DFT results

When Sc5S3 (Pnma) is calculated with r2SCAN, the mean atomic volume is 17.9 Å³ per atom.